First-principles data

crystal; symmetry; system; theory; remark; result
Sc4Rh7Ge6; Im-3m; Mg substituting for Sc, 1 in 8; PBEsol; -; density of states within about 0.4 eV of the Fermi energy 0.421 states/eV per atom
GaIrZr4; P4/mcc; neutral vacant gallium site, 24-atom host supercell, chemical potentials taken from the elemental phases; HSE06; doubtful: it includes the strain energy of another functional's geometry; defect formation enthalpy ΔHf 2.56 eV